First-principles data

Compound & Space group & Case & Method & Remark & Overall reaction energy, normalised to the number of atoms removed [eV] \\
\hline
solid FeCl2 & C2/m & etch reaction FeCl2(s) + 2 PMe3(g) → FeCl2(PMe3)2(g) & RPBE//r2SCAN+rVV10 & only r2SCAN+rVV10 has a lab check's verdict & -1.17 \\